Simulation summary

Calculations on AlSrSi$_{2}$ (P-3m1) with r2SCAN yield a lattice constant a of 4.116 Å and a lattice constant c of 12.47 Å.
Calculations on a neutral Sr self-interstitial in ZnCuPtSr (R3m) (32 atoms per supercell) with r2SCAN yield a density of states within about 0.4 eV of the Fermi level of 0.367 states/eV per atom.
With r2SCAN+D3(BJ), we obtain for neutral N at an interstitial site in In$_{3}$AgAuPdY$_{3}$ (P3) (27-site supercell, all Δμ = 0 relative to the elemental phases) a formation energy of -0.24 eV.
Calculations on the (010) surface of Ca2Mg3Au2Ga (Cm) (8.7 Å film) with PBEsol yield a work function of 3.40 eV.